Mg2CrV3S8 (space group R-3m) | r2SCAN | magnitude of the Cr quadrupole coupling constant: 4.52 MHz | highest Cr NQR frequency: 2.26 MHz | EFG tensor eigenvalue V_zz for V: -7.31 ×10²¹ V/m² | asymmetry parameter of the electric field gradient at V: 0.21 | magnitude of the V quadrupole coupling constant: 9.19 MHz | highest V NQR frequency: 1.96 MHz
RbTl2F3 (space group Pmc2_1) | r²SCAN+rVV10 | Rb 4p orbital occupancy per atom: 5.9 | DOS-weighted average of E − E_VBM over occupied Rb 4p states: -8.86 eV | Tl 6s orbital occupancy per atom: 1.7 | DOS-weighted average of E − E_VBM over occupied Tl 6s states: -2.91 eV | Tl 6p orbital occupancy per atom: 0.7 | DOS-weighted average of E − E_VBM over occupied Tl 6p states: -2.98 eV
VRhIrZn (space group F-43m) | r2SCAN | volume per atom: 13.5 Å³ per atom
Y5SnBi4 (space group I4/m) | r²SCAN+rVV10 | volume per atom: 30.9 Å³ per atom